Calculations on an ultrathin sheet of Pb2Bi2S5 [P-3m1] (2 ML) with v2-sregTM yield an ionization energy of 6.22 eV. With HSE06+D3(BJ), we obtain for an ultrathin sheet of VSnPtS6 [Cm] (layer count 1) (remark: doubtful) an ionization energy of 6.50 eV.